Simulation summary

With r2SCAN+U, we obtain for layered LiVO2 a density of 4.17 g/cc and a decomposition energy (negative if stable) of -33 meV atom⁻¹. When it is measured, the density is 4.4 g/cm³.
With DFT (r2SCAN), we obtain for Ba5Al5Sn (P-6m2, #187) a density of 4.36 g/cc, a decomposition energy (negative if stable) of -15 meV atom⁻¹, a cohesive energy E_c of 3.30 eV per atom and an electronic density of states at the Fermi level N(E_F) of 0.32 per eV per atom.
Calculations on AgUOsO6 (P2_1, #4) with r2SCAN+U yield a density of 8.48 g/cc and a decomposition energy (negative if stable) of 58 meV atom⁻¹.
With DFT (PBE), we obtain for LiMgCl3 (Cmc2_1, #36) a density of 1.93 g/cc, a decomposition energy (negative if stable) of 43 meV atom⁻¹ and a cohesive energy E_c of 3.33 eV per atom.
Calculations on Bi2ThSe5 (P-3m1) with r2SCAN+rVV10 yield a density of 6.99 g/cc, a decomposition energy (negative if stable) of 64 meV atom⁻¹ and a cohesive energy E_c of 4.09 eV per atom.
With DFT (r2SCAN), we obtain for Nd2Cu2Cd (Cmmm, #65) a density of 7.63 g/cc, a decomposition energy (negative if stable) of -4 meV atom⁻¹ and an electronic density of states at the Fermi level N(E_F) of 0.80 per eV per atom.
Calculations on CsFeO2 (I-42d, #122) with r2SCAN+U+rVV10 yield a density of 5.04 g/cc.
Calculations on Na3ScBr6 (P21/c) with DFT (PBE) yield a density of 3.37 g/cc, a decomposition energy (negative if stable) of 19 meV atom⁻¹ and a cohesive energy E_c of 3.19 eV per atom.
With DFT (r2SCAN), we obtain for EuV2Os4Si2 (I4/mmm, #139) a density of 12.59 g/cc, a decomposition energy (negative if stable) of -7 meV atom⁻¹, a cohesive energy E_c of 6.43 eV per atom and an electronic density of states at the Fermi level N(E_F) of 0.47 per eV per atom.
Calculations on Ta2W3Re2Ni2 (I4/mmm, #139) with DFT (r2SCAN) yield a density of 17.44 g/cc, a cohesive energy E_c of 7.34 eV per atom and an electronic density of states at the Fermi level N(E_F) of 0.38 per eV per atom.
With r2SCAN+rVV10, we obtain for PbB2O3F2 (Pmn2_1, #31) a density of 6.54 g/cc and a cohesive energy E_c of 5.85 eV per atom.
With r2SCAN+rVV10, we obtain for Cs2AgAuBr6 (Fm-3m) a density of 5.63 g/cc, a decomposition energy (negative if stable) of 13 meV atom⁻¹, a cohesive energy E_c of 2.79 eV per atom and an electronic density of states at the Fermi level N(E_F) of 0.23 per eV per atom.